GFN1-xTB (tight binding) gives Ag6Sn (R-3m, no. 166) an average volume per atom of 18.4 Å3/atom.
MACE-MPA-0 (machine-learned potential) gives Mn6B2Si (Immm, no. 71) (-1.6% biaxial strain in the (100) plane) an average volume per atom of 9.6 Å3/atom.
r²SCAN predicts that Pb2AgCuS2F2 (P-4m2, no. 115) has an average volume per atom of 18.1 Å3/atom.
GGA-PBEsol gives Cs2NaLi2Br5 (C2/m, no. 12) an average volume per atom of 31.6 Å3/atom.